Simulation summary

The (Li$_{Ga}$–Ge$_{Ga}$) defect complex in GaN (charge +1, spin 1, about C1 symmetry, nucleus: Ga with 4 N at 1.92 to 1.96 Å, 1.94 Å from the atom with the most spin) was studied in HSE06 (remark: the isotropic part lacks core polarization), where its smallest-magnitude principal value of the ⁶⁹Ga hyperfine tensor equals -50.7 MHz, its intermediate-magnitude principal value of the ⁶⁹Ga hyperfine tensor equals -51.8 MHz and its largest-magnitude principal value of the ⁶⁹Ga hyperfine tensor equals -52.7 MHz.

The (Zn$_{Ga}$–Hf$_{Ga}$) defect complex in monoclinic Ga$_{2}$O$_{3}$ (charge +1, spin 1/2, on the Ga site with 4 O at a mean 1.84 Å and the Ga site with 6 O at a mean 2.00 Å, about C1 symmetry, nucleus: Ga with 4 O at 1.82 to 1.87 Å, 3.19 Å from the atom with the most spin) was studied in HSE06 (remark: the isotropic part lacks core polarization), where its smallest-magnitude principal value of the ⁶⁹Ga hyperfine tensor equals -27.6 MHz, its intermediate-magnitude principal value of the ⁶⁹Ga hyperfine tensor equals -29.1 MHz and its largest-magnitude principal value of the ⁶⁹Ga hyperfine tensor equals -29.6 MHz.